First-principles data

PET-MAD gives the (210) surface of ZrNiP (Pnma) a MLIP transition-state energy for NH3 dissociation on MLIP-relaxed structures of -0.24 eV, an adsorption energy of intact NH3 from a machine-learned potential, with geometries optimized by the same potential of -1.34 eV and a NH3 dissociation final-state energy E_FS (adjacent fragments, ML potential energies and geometries) of -1.62 eV.
r2SCAN gives Cu4YLa (Immm) a volume per atom of 19 Å3/atom.
r2SCAN gives LiInS2 (Pna21) a ΔE_f of -1.1 eV atom⁻¹.
HSE (33% exact exchange) defect energies in mass action predicts that GaAs doped to 10^18 cm⁻³ with zinc and grown at 650 °C with the anion chemical potential a fraction 0.5 of the way from the anion-poor to the anion-rich limit (remark: in holes, at the solubility limit) has a log10 of the maximum achievable doping in cm⁻³ of 19.61.
VASP (PBE, half hole) predicts that the +2%-strained surface terminated by HO–Si–NH–Si(O)–OCH3 dimers has a left-atom Si 2p core level shift of 1.42 eV and a Si 2p core-level shift of the right atom of 1.80 eV.
PBE predicts that NC–Si(NH)–O–Si(NH)–H dimers at −1% strain has a sum of the strain and steric energies of 2.25 eV per dimer and an ionisation potential of 6.32 eV.
Our DFT code (r2SCAN) gives GaAs, doped with 10^19.7 cm⁻³ Zn, grown at 900 °C with anion share 0.7 (remark: in holes, at the solubility limit) a log10 of the maximum achievable doping in cm⁻³ of 20.75.
r2SCAN predicts that Nb5B8S2 (P-3m1) has a calculated band gap E_g of 0.0 eV.